DFT results

TaRuO4 [I41md], (110) surface, 4.8 Å film | GGA-PBEsol | net magnetization: 0.12 μB/atom
tetragonal LaMn2GeSi [I4mm], (100) surface, 8.0 Å thick film | HSE | net magnetization: 1.41 μB/atom
monoclinic NiPSe3 [C2/m] | rVV10 (remark: not the ground state) | net magnetization: 0.34 μB/atom
monoclinic RuIr3Co [C2/m] | GGA-PBEsol | net magnetization: 0.34 μB/atom
MnAlB [C2/m], (010) surface, 7.3 Å film | r2SCAN+rVV10 | net magnetization: 0.52 μB/atom
monoclinic Mn4PdPtNi6 [C2/m] | optPBE-vdW | net magnetization: 1.45 μB/atom
U2N2Te [I4/mmm] | PBEsol+SOC | net magnetization: 0.67 μB/atom
orthorhombic LiGdO2 [Pnma] | HSE | net magnetization: 1.75 μB/atom
FePt3Ni4 [Immm], (010) surface, 3.7 Å film | PBEsol+SOC | net magnetization: 0.89 μB/atom
Zr2O, (010)-oriented slab, t ≈ 8 Å, outermost Zr atoms replaced with Ti | PBEsol+U | net magnetization: 0.44 μB/atom
tetragonal ScCoNiGe2 [I-4m2], (100) surface, 5.7 Å thick film | HSE | net magnetization: 0.30 μB/atom
tetragonal Sr2VInAl2S8 [P-42m] | GGA-PBEsol | net magnetization: 0.14 μB/atom